First-principles data

berthierite (FeSb2S4) (space group Pnma, No. 62), (102) face, terminated by Sb over S, from the bulk band edges by r2SCAN meta-GGA → valence band maximum below the vacuum level 4.8 eV
(011)-oriented weberite Na2NiCrF7 surface, terminated by 2 F (out of 3 F) over F, from the bulk band edges by HSE06 hybrid DFT → valence band maximum below the vacuum level 8.3 eV
SrMg2P2 (space group P-3m1), (10-12) surface, ending in half a plane of Sr over Mg, from the bulk band edges by r2SCAN meta-GGA → valence band maximum below the vacuum level 3.5 eV
Ge4TeSe3 (space group Pmn21), (100) surface, ending in Ge2TeSe over Ge2Se2, from the bulk band edges by r2SCAN+rVV10 → valence band maximum below the vacuum level 4.6 eV
(100)-oriented orthorhombic CrF5 surface (space group Pbcm, No. 57), terminated by F over 2 F, from the bulk band edges by HSE06 hybrid DFT → valence band maximum below the vacuum level 10.9 eV
(001)-oriented monoclinic Sr3AlN3 surface (space group P21/c, No. 14), terminated by Sr over N, from the bulk band edges by HSE06 hybrid DFT → valence band maximum below the vacuum level 2.5 eV
Ba4Ir3TaO12 (space group R-3m), (10-14) surface, ending in half a plane of Ba2O2 over Ir, from the bulk band edges by r2SCAN meta-GGA → valence band maximum below the vacuum level 3.5 eV
(100)-oriented orthorhombic CdSiN2 surface (space group Pna21, No. 33), terminated by N over CdSi, from the bulk band edges by HSE06 hybrid DFT → valence band maximum below the vacuum level 6.0 eV
Ca2CuFeO3S (space group P4/nmm), (001) surface, ending in half a plane of Cu over S, from the bulk band edges by HSE06 hybrid DFT → valence band maximum below the vacuum level 5.7 eV
(110)-oriented tetragonal ordered In0.5Al0.5P surface (space group I-42d, No. 122), terminated by P over InAl, from the bulk band edges by HSE06 hybrid DFT → valence band maximum below the vacuum level 5.9 eV
(120)-oriented orthorhombic Ca2PdO4 surface (space group Pbam, No. 55), terminated by half a plane of Pd over O, from the bulk band edges by HSE06 hybrid DFT → valence band maximum below the vacuum level 6.2 eV
(100)-oriented tetragonal Ga2TeSe4 surface (space group I4/m, No. 87), terminated by 2 Se over Ga2Te, from the bulk band edges by r2SCAN+rVV10 → valence band maximum below the vacuum level 6.1 eV
(110)-oriented tetragonal Al2TeSe2 surface (space group I41md, No. 109), terminated by half a plane of Se over Al, from the bulk band edges by r2SCAN+rVV10 → valence band maximum below the vacuum level 5.8 eV
(01-12)-oriented rhombohedral Cu4SnP10 surface (space group R3m, No. 160), terminated by half a plane of CuP2 over Sn, from the bulk band edges by r2SCAN meta-GGA → valence band maximum below the vacuum level 5.2 eV
monoclinic Ba2MnV2O8(OH) (space group P21/m, No. 11), (001) face, terminated by 2 O over Ba, from the bulk band edges by r2SCAN+U → valence band maximum below the vacuum level 5.3 eV
(103)-oriented chalcopyrite CdSnP2 surface (space group I-42d, No. 122), terminated by half a plane of P over Sn, P and Cd, from the bulk band edges by HSE06 hybrid DFT → valence band maximum below the vacuum level 5.2 eV
LaEr3S6 (space group P21/m), (100) surface, ending in S over Er, S and S, from the bulk band edges by r2SCAN meta-GGA (remark: 4f levels left out) → valence band maximum below the vacuum level 5.4 eV
SnSe5 (space group C2/m), (40-1) surface, ending in Se over Se, Se and Se, from the bulk band edges by HSE06 hybrid DFT → valence band maximum below the vacuum level 6.3 eV
SrGe2O5 (space group P-1), (110) surface, ending in 2 O over O, from the bulk band edges by r2SCAN meta-GGA → valence band maximum below the vacuum level 6.9 eV
(110)-oriented antifluorite Li2Se surface, terminated by half a plane of Li2Se over Li2Se, from the bulk band edges by HSE06 hybrid DFT → valence band maximum below the vacuum level 5.7 eV
(001)-oriented chalcopyrite In0.5Ga0.5Sb surface, terminated by half a plane of Sb over InGa, from the bulk band edges by HSE06 hybrid DFT → valence band maximum below the vacuum level 4.8 eV
(001)-oriented triclinic K2CdSb(SH)S3 surface (space group P-1, No. 2), terminated by H over S, K and Cd, from the bulk band edges by r2SCAN+rVV10 → valence band maximum below the vacuum level 5.6 eV
(110)-oriented A-site-ordered perovskite CaCu3Mn4O12 surface, terminated by 2 O over O, from the bulk band edges by r2SCAN meta-GGA → valence band maximum below the vacuum level 6.0 eV
(110)-oriented orthorhombic AgMnSnS4 surface (space group Imma, No. 74), terminated by half a plane of Ag over S, from the bulk band edges by r2SCAN meta-GGA → valence band maximum below the vacuum level 5.8 eV
(001)-oriented triclinic K2Cu3(SeO3)4 surface (space group P-1, No. 2), terminated by Se over 2 O, from the bulk band edges by HSE06 hybrid DFT → valence band maximum below the vacuum level 7.5 eV
Zn4P6N12S (space group I-43m), (211) surface, ending in half a plane of N over 2 P, from the bulk band edges by r2SCAN meta-GGA → valence band maximum below the vacuum level 7.0 eV
delafossite AgScO2 (space group R-3m), (11-20) surface, ending in AgScO2 over AgScO2, from the bulk band edges by r2SCAN meta-GGA → valence band maximum below the vacuum level 5.0 eV
(010)-oriented orthorhombic HgBeS2 surface (space group Pna21, No. 33), terminated by S over HgBe, from the bulk band edges by HSE06 hybrid DFT → valence band maximum below the vacuum level 6.5 eV
(100)-oriented tetragonal InO surface (space group I4/mmm, No. 139), terminated by InO over InO, from the bulk band edges by HSE06 hybrid DFT → valence band maximum below the vacuum level 5.2 eV
(100)-oriented monoclinic CaMoO3 surface (space group P21/c, No. 14), terminated by O over Mo and O, from the bulk band edges by r2SCAN+U → valence band maximum below the vacuum level 4.2 eV
(100)-oriented cubic Ba2YNbO6 surface (space group Fm-3m, No. 225), terminated by O over 2 Ba, from the bulk band edges by r2SCAN meta-GGA → valence band maximum below the vacuum level 4.3 eV
(111)-oriented cubic MgF2 surface (space group Pa-3, No. 205), terminated by 3 F over Mg4F2, from the bulk band edges by HSE06 hybrid DFT → valence band maximum below the vacuum level 11.0 eV